DFT results

gallium antimonide (GaSb) in F-43m, sheared along [1-10] on (111), cell otherwise free to relax by r2SCAN => smallest gallium–antimony separation at maximum stress between atoms that were neighbours at zero strain 2.63 angstrom, max. Ga-Sb interatomic distance at max. stress (zero-strain neighbor list) 2.73 angstrom